First-principles data

orthorhombic KNa₂PO₄ (#33)
functional: r2SCAN meta-GGA
E-modulus: 55 GPa

tetragonal AgHgCdInS₄ (#82)
functional: r2SCAN+rVV10
E-modulus: 40 GPa

rhombohedral Al₂VS₄ (#166)
functional: r2SCAN+rVV10
E-modulus: 59 GPa